trigonal calcium magnesium nitride (0001)/orthorhombic zinc orthostannate (101) [spinel (111)] junction
functional: r2SCAN+rVV10 with HSE06 band edges
valence band lineup (CaMg2N2 measured from Zn2SnO4): 2.42 eV
conduction band lineup (CaMg2N2 measured from Zn2SnO4): 2.91 eV

Hf5AlSn3 in P63/mcm, partner: MgO(001)
functional: r2SCAN+rVV10
W_adh with MgO(001) (DFT, r²SCAN+rVV10): 0.97 J m-2